Calculated properties

At the r2SCAN meta-GGA level, a Mn substitutional on Sn (next to 2 Ge and 2 Sn) in monoclinic Sn2Ge3 (tin germanide) (C2, monoclinic) (1 in 12) shows a substitution energy of 1.21 eV.
At the PET-OMat-S+D3(BJ) (machine-learned potential) level, a Ge substitutional on S (site 3 of 3) in monoclinic HfS3 (hafnium trisulfide) (P21/m, monoclinic) (1 in 24) shows a substitution energy of 4.06 eV.
According to DFT (PBEsol), a Fe substitutional on Au (4-fold site) in rhombohedral Ni3Au3Te8 (nickel gold telluride) (R-3m, rhombohedral) (1 in 6) has a substitution energy of 0.45 eV.
At the r2SCAN+rVV10 level, a Cd substitutional on Zn (site 1 of 4) in monoclinic MgZn7O8 (magnesium zinc oxide) (C2/m, monoclinic) (1 in 21) shows a substitution energy of 1.12 eV.
According to DFT (PBEsol), B substituting for Si (3-fold site) in GeSi2C3 (Cm) (1 in 12) has a substitution energy of 0.96 eV.
At the r2SCAN+D3(BJ)-ATM+SOC level, a Cl substitutional on Se (next to 3 Mg and 3 Sc) in trigonal MgScSe2 (magnesium scandium selenide) (P-3m1, trigonal) (1 in 18) (remark: doubtful: it includes the strain energy of another functional's geometry) shows a substitution energy of 1.04 eV.
At the HSE06 hybrid DFT level, a Fe substitutional on Mn in monoclinic Na2MnGeO4 (Pc, monoclinic) (1 in 4) shows a substitution energy of 0.81 eV.
At the r2SCAN+rVV10 level, a Ru substitutional on Co (next to 8 Co and 4 Fe) in tetragonal FeCo2Ni2 intermetallic (I4mm, tetragonal) (1 in 18) (remark: doubtful: it includes the strain energy of another functional's geometry) shows a substitution energy of 0.69 eV.